{"formula": "trigonal Zr3RhGa5", "sg": "P31m, trigonal", "case": "neutral interstitial Rh (Rh(i)), 27-atom cell", "xc": "GGA-PBEsol", "density of electronic states g(E) within roughly 0.4 eV on either side of the Fermi level [states/eV per atom]": 0.400}
{"formula": "tetragonal Ba2In3Ga4Sn", "sg": "P-4m2, tetragonal", "case": "neutral interstitial Ga (Ga(i)), 30-atom cell", "xc": "r²SCAN", "density of electronic states g(E) within roughly 0.4 eV on either side of the Fermi level [states/eV per atom]": 0.296}
{"formula": "tetragonal CaRuNiSi2(100)", "sg": "I-4m2, tetragonal", "case": "7.9 Å film", "xc": "BLYP", "remark": "doubtful: it includes the strain energy of another functional's geometry", "surface energy σ [J/m^2]": 1.18}
{"formula": "monoclinic Ag2Ga2Se3Te", "sg": "C2, monoclinic", "case": "Sn on the Ga site (Sn(Ga)), 1 in 8", "xc": "DFT-LDA", "remark": "doubtful: it includes the strain energy of another functional's geometry", "ΔE_sub [eV]": 1.25}
{"formula": "tetragonal Y5RhPd4(101)", "sg": "P4/mmm, tetragonal", "case": "6.8 Å film", "xc": "vdW-DF3-opt2", "density of electronic states g(E) within roughly 0.2 eV on either side of the Fermi level [states/eV per atom]": 0.683}
{"formula": "hexagonal LaIrAl(10-10)", "sg": "P-62m, hexagonal", "case": "6.1 Å film", "xc": "TM", "work function Φ [eV]": 2.71}
{"formula": "orthorhombic YNiAl2", "sg": "Cmmm, orthorhombic", "xc": "MACE-MPA-0 (machine-learned potential)", "ΔEf [eV per atom]": -0.59}
{"formula": "Co2PtNi3Al6", "case": "(100) film, about 12 Å thick ({102} on the underlying tetragonal axes), with Ir for the outermost Co", "xc": "HSE", "net magnetic moment μ [μ_B/atom]": 0.10}
{"formula": "Mg2Ga2S2Se3", "case": "free-standing 2D crystal", "xc": "HISS", "electron affinity [eV]": 3.54}
{"formula": "ZrCuGeAs", "sg": "P4/nmm", "case": "Zn substituting for Cu, 1 in 8", "xc": "HSE", "remark": "doubtful", "ΔE_sub [eV]": 0.57}
{"formula": "orthorhombic Pd2InPb3", "sg": "Fmm2, orthorhombic", "xc": "DFT-LDA", "V/N [Å^3/atom]": 21.5}
{"formula": "hexagonal YHfPt4Ga2", "sg": "P-6m2, hexagonal", "xc": "HISS", "calculated band gap [eV]": 0.00}
{"formula": "tetragonal CaIr2In7(100)", "sg": "I4/mmm, tetragonal", "case": "9.1 Å film", "xc": "r2SCAN+SOC", "remark": "doubtful: it includes the strain energy of another functional's geometry", "surface energy σ [J/m^2]": 0.89}
{"formula": "hexagonal La3CrAlS7", "sg": "P63, hexagonal", "xc": "DFT-LDA", "remark": "doubtful: it includes the strain energy of another functional's geometry", "ΔEf [eV per atom]": -1.78}
{"formula": "orthorhombic Rb2MgHF3", "sg": "Immm, orthorhombic", "xc": "SevenNet-0 (machine-learned potential)", "V/N [Å^3/atom]": 17.6}
{"formula": "trigonal CaLaPd2As2", "sg": "P-3m1, trigonal", "case": "neutral Ca vacancy (V(Ca)), 24-atom cell", "xc": "r²SCAN", "density of electronic states g(E) within roughly 0.4 eV on either side of the Fermi level [states/eV per atom]": 0.467}